Calculated properties

| Formula | System | Functional | Remark | Result |
|---|---|---|---|---|
| pair of neutral Si and Pb atoms in vacuum | lowest-energy electronic solution found, vs. two non-interacting atoms | scalar-relativistic r2SCAN | not checked against measurements; lacks spin-orbit coupling, which matters here | interaction potential at an internuclear distance of 1.6 Å 9.566 eV; interaction potential at an internuclear distance of 1.8 Å 2.704 eV; interaction potential at an internuclear distance of 2 Å -0.448 eV; interaction potential at an internuclear distance of 2.2 Å -2.011 eV |
| hydroxylated α-Al2O3(0001) (15.3 bridging OH/nm²) | C atom (bonded to 3 H and N; one of 8 alike) of intact adsorbed Zr(NMe2)4, adsorbate coverage of 0.73 per nm² | HSE06 ΔSCF on r2SCAN+rVV10 geometries | not checked against measurements | binding-energy shift of the C 1s photoelectron peak relative to the C site bonded to 3 H and N in the gas-phase TDMAZ precursor -1.15 eV |